DFT results

Ti3GeO8 (P2, no. 3)
functional: rigid-ion Morse (force field)
ΔH_mix relative to GeO2 (Pbcn) and TiO2 (Pbcn): 5.734 meV atom⁻¹